Calculated properties

formula	functional	remark	excess energy of the grain boundary per unit area [J m⁻²]
the Σ7 (21-30)[0001] symmetric tilt grain boundary in AlB2-type TiB2	PBEsol	not checked against measurements	2.830